At the rSCAN level, KNaBeGeCl6 [R3] (remark: doubtful: it includes the strain energy of another functional's geometry) shows an enthalpy of formation of -1.61 eV/atom. According to PBEsol, Li2CdIn [Fm-3m] has an enthalpy of formation of -0.29 eV/atom. According to PBEsol, the yttrium iron iridium silicide YFeIrSi2 [I-4m2] has an enthalpy of formation of -0.96 eV/atom. According to PET-OMat-S (machine-learned potential), the platinum zinc germanide PtZn2Ge [P63/mmc] has an enthalpy of formation of -0.26 eV/atom.